[GGA-PBEsol] tetragonal YScSn6 (P4/mmm): density of states N(E) averaged over approximately EF ± 0.2 eV = 0.586 states/eV per atom
[vdW-DF3-opt1] tetragonal Au4Ni (I4/mmm): density of states N(E) averaged over approximately EF ± 0.2 eV = 0.485 states/eV per atom
[BEEF-vdW] CrPd5Cu2 (I4/mmm) (remark: not the ground state): density of states N(E) averaged over approximately EF ± 0.2 eV = 1.108 states/eV per atom, spin polarization near EF = 42.71 %, largest on-site spin moment = 3.206 μ_B
[WC] rhombohedral Sc4Ag2HgAl (R-3m): density of states N(E) averaged over approximately EF ± 0.2 eV = 0.899 states/eV per atom